DFT results

We ran r²SCAN on rhombohedral ordered ZnS<sub>0.5</sub>Te<sub>0.5</sub> [#160] and found that its lattice parameter a is 4.074 angstrom and its c is 19.98 angstrom.
We ran LDA on monoclinic Cu<sub>3</sub>Ag<sub>5</sub>(100) [#12] (4.5 Å thick film) and found that its workfunction is 4.54 eV.
When a film with its surfaces parallel to the (001) planes of RhIr<sub>2</sub> (t ≈ 11 Å, outermost Rh atoms replaced with Ag) is calculated with HSE06, the workfunction is 5.10 eV.
We ran PBEsol on the (100) surface of SrRh2Zn2 [I4/mmm] (8.5 Å film) and found that its surface energy σ is 1.25 J/m2.
When monoclinic VMo<sub>3</sub>Se<sub>5</sub>Te<sub>3</sub> [#6] is calculated with r2SCAN+D3(BJ), the electronic density of states near the Fermi level (within about 0.4 eV) is 0.404 states/eV per atom.
We ran PBEsol on BaCoTe2O8 [C2/m] and found that its maximum atom-resolved spin moment is 2.446 Bohr magnetons.
We ran PET-OMat-S (machine-learned potential) on C49 HfGe<sub>2</sub>(100) (9.5 Å thick film) (remark: doubtful: the cell's symmetry or starting geometry may have kept it from a lower structure) and found that its surface energy σ is 1.50 J/m2.
When a neutral Ni monovacancy (site 2 of 3) in hexagonal Ni<sub>7</sub>Co [#187] (24-site supercell, μ_Ni at the Ni-rich limit) is calculated with HSE06 (remark: doubtful: it includes the strain energy of another functional's geometry), the energy of formation is -0.87 eV.
We ran vdW-DF-cx on a Ta atom occupying a Nb lattice site (next to 4 Ge, 4 Nb, 4 Ni and 1 Si) in tetragonal Ni<sub>2</sub>Nb<sub>2</sub>GeSi [#99] (1-in-8 replacement) (remark: doubtful: it includes the strain energy of another functional's geometry) and found that its energy of substitution is 0.25 eV.
We ran PET-OMAD-S (machine-learned potential) on tetragonal Zn<sub>2</sub>Pd<sub>4</sub>Ca [#139] and found that its cell volume per atom is 16.0 A^3/atom.
When orthorhombic Pb<sub>3</sub>S<sub>2</sub>Se(001) [#71] (12.7 Å thick film) is calculated with HSE06, the computed smallest valence-to-conduction band gap at the same k-point is 1.670 eV.
When hexagonal SnInSb [#186] is calculated with r²SCAN, the lowest ω<sub>opt</sub>(Γ) (< 0 if imaginary) is 45.59 1/cm.
We ran HSE06 on a Sr atom occupying a Ba lattice site (10-fold site) in monoclinic Ba<sub>2</sub>GeBi<sub>2</sub> [#12] (1-in-12 replacement) and found that its energy of substitution is 0.43 eV.
We ran MACE-MPA-0 (machine-learned potential) on rhombohedral SnInAg(11-20) [#160] (6.7 Å thick film) and found that its surface energy σ is 0.33 J/m2.
When a Co atom occupying an Al lattice site in tetragonal Al<sub>2</sub>Sc<sub>6</sub>CN [#139] (1-in-6 replacement) is calculated with r²SCAN, the lattice parameter a is 6.292 angstrom, the c is 8.902 angstrom, the ⟨d⟩ from the doped site to its 12 NNs is 3.110 angstrom and the atomic volume change ΔΩ/Ω<sub>0</sub> is -0.124 %.
When tetragonal Ti<sub>2</sub>ZrScP<sub>2</sub>(100) [#107] (7.3 Å thick film) is calculated with N12 (remark: doubtful: it includes the strain energy of another functional's geometry), the surface energy σ is 2.13 J/m2.
We ran r2SCAN+D3(BJ) on rhombohedral La<sub>5</sub>NS<sub>4</sub>(010) [#166] (7.9 Å thick film) and found that its electronic density of states near the Fermi level (within about 0.2 eV) is 0.629 states/eV per atom.
We ran r²SCAN on a neutral Sc-on-In antisite (4-fold site) in orthorhombic In<sub>2</sub>ScS<sub>4</sub> [#74] (calculated in a cell of 28 atoms) and found that its mean outward relaxation of the nearest neighbours around the defect is -0.075 angstrom and its max. displacement of host atoms is 0.084 angstrom.
When Hf2Ga2Al [P4/mbm] is calculated with PBEsol, the electronic density of states near the Fermi level (within about 0.4 eV) is 0.442 states/eV per atom.
When cubic IrRuMnNb(110) [#216] (6.5 Å thick film) is calculated with HSE06, the workfunction is 4.63 eV.
When tetragonal YBa<sub>2</sub>O<sub>3</sub>F(100) [#129] (4.3 Å thick film) is calculated with SevenNet-0 (machine-learned potential), the surface energy σ is 0.52 J/m2.
We ran r²SCAN on hexagonal FeMn<sub>3</sub>Hf<sub>2</sub>(10-10) [#194] (4.2 Å thick film) and found that its surface energy σ is 1.94 J/m2.
We ran PBEsol on an As atom occupying a S lattice site (next to 1 Mn and 2 Ni) in a sheet of NiMnS<sub>4</sub> (1-in-24 replacement) and found that its energy of substitution is 0.76 eV.
We ran LDA on tetragonal Sn<sub>2</sub>CdMgF<sub>12</sub> [#139] (remark: doubtful: it includes the strain energy of another functional's geometry) and found that its formation energy per atom is -2.52 eV atom⁻¹.